{"compound": "Cu3Au-type Pt3Sn", "system": "(3 1 1) facet, thickness t = 7.2 Å", "method": "vdW-DF2", "near-Fermi-level density of states (DOS, window half-width ≈ 0.2 eV) [states/eV per atom]": 0.721}
{"compound": "BaBiBO4", "space_group": "No. 12", "system": "point defect O(i)⁰, 42-atom simulation cell, with respect to the elemental phases", "method": "GGA-PBEsol", "remark": "doubtful: it relaxed to a cell whose proportions differ from the given one's by over 8%", "formation enthalpy [eV]": 0.56}